Computed values

* surface of dried amorphous SiO₂, with exposed Si atoms under strain and 1.4 free OH per square nanometre, C atom (bonded to 2 H, C and Si) of intact adsorbed Si(nPr)(OMe)3, surface concentration Γ = 0.69 nm⁻²: PBEsol ΔSCF on r2SCAN+rVV10 geometries (remark: not checked against measurements; one small patch, and a learned potential made the glass; the surface is metastable, as it has a lower form) core-level C 1s binding-energy shift (relative to C bonded to 2 H, C and Si in gaseous Si(nPr)(OMe)3) 0.86 eV
* amorphous Al2O3 with 7.2 OH per nm², C atom (in C6H19AlN3; bonded to 3 H and N; C-N 1.45 Å; one of 4 alike) of reacted Al(NMe2)3 (turned into C6H19AlN3 (with H from the slab, on Al and O)), coverage 0.90 per nm²: r2SCAN ΔSCF on r2SCAN+rVV10 geometries (remark: not checked against measurements; one small patch, and a learned potential made the glass; the surface is metastable, as it has a lower form; other products may be lower) core-level C 1s binding-energy shift (relative to C bonded to 3 H and N in gaseous Al(NMe2)3) 0.15 eV, initial-state part of the C 1s shift (relative to C bonded to 3 H and N in gaseous Al(NMe2)3) 0.89 eV, final-state (screening) part of the C 1s shift (relative to C bonded to 3 H and N in gaseous Al(NMe2)3) -0.74 eV
* pristine Ru(0001), C atom (in C5H7CuO2; bonded to H and 2 C, and to Ru of the surface) of the adsorbed product of the step Cu(acac)2 → Cu(acac)* + acac*, surface concentration Γ = 0.99 nm⁻²: RPBE ΔSCF on r2SCAN+rVV10 geometries (remark: not checked against measurements; the product may have lower forms) core-level C 1s binding-energy shift (relative to C bonded to 4 H in gaseous CH4, after adding the adsorbate-free surface's work function) -1.92 eV
* hydroxylated monoclinic HfO2(-111), with 2.3 terminal OH and 2.3 bridging OH per nm², C atom (in C9H17HfN2; bonded to H, 2 C and Hf; one of 5 alike) of the adsorbed product of the step O-H* + HfCp(NMe2)3 → O-Hf(C5H5)(NMe2)2* + HNMe2, coverage 0.76 per nm²: HSE06 ΔSCF on r2SCAN+rVV10 geometries (remark: not checked against measurements; the product may have lower forms) core-level C 1s binding-energy shift (relative to C bonded to H, 2 C and Hf in gaseous HfCp(NMe2)3) -0.30 eV